At the GFN1-xTB (tight binding) level, As3B3GaP [Cm] shows an elastic Debye temperature of 539.3 K. At the r2SCAN level, CaMgPb [Pnma] shows an elastic Debye temperature of 260.9 K. At the PBEsol level, Ag2CaS4Ti [I-4] shows an elastic Debye temperature of 142.3 K. At the vdW-DF-cx level, SrCd2F6 [P-31m] shows an elastic Debye temperature of 249.8 K. At the PBEsol level, S6Se2Sn3Zr [C2/m] shows an elastic Debye temperature of 255.6 K. According to PBEsol, Ca3Co6Lu2Y [Cmmm] has an elastic Debye temperature of 298.2 K. At the PBEsol level, CsLi2P [Pmmn] shows an elastic Debye temperature of 234.5 K. At the MACE-MPA-0 (machine-learned potential) level, Ag2Ga2S3Te [C2] shows an elastic Debye temperature of 208.6 K. According to PBEsol, LaPd2Si [R-3m] has an elastic Debye temperature of 232.4 K. At the MACE-MPA-0 (machine-learned potential) level, KLaRbTe4Y [P2/m] shows an elastic Debye temperature of 167.7 K. According to PBEsol, O3SiZn [C2/m] has an elastic Debye temperature of 568.0 K. According to PET-OMAD-S (machine-learned potential), GaAl2BAs4 [Amm2] has an elastic Debye temperature of 371.4 K. According to PET-OMAD-S (machine-learned potential), AlAs3Ga3Sb [Pmm2] has an elastic Debye temperature of 302.3 K. At the PBEsol level, KAuO [I4/mmm] shows an elastic Debye temperature of 182.9 K. At the PBEsol level, AsTeY2 [R-3m] shows an elastic Debye temperature of 304.6 K. At the r2SCAN level, SrLa2ZrO6 [R3] shows an elastic Debye temperature of 383.5 K.